DFT results

WC-type NbN (space group P-6m2)
functional: PBEsol+SOC
N(E) within ~0.2 eV of E_F: 0.119 states/eV per atom